Computed values

formula  case  method  remark  ⁷¹Ga QCC (C_Q) [MHz]
amorphous InGaZnO$_4$  Ga atom (bonded to 5 O at 1.85 to 2.07 Å), defect-free, quenched sample 2  LAK on r²SCAN geometries  such values missed their lab check; a learned potential made the glass; the sign means little, as η is near 1  -22.0